Simulation summary

compound & space group & theory & average Drude plasma frequency [eV] \\
\hline
MoNaO$_{3}$ & No. 221 & r2SCAN, from the Fermi surface & 5.21 \\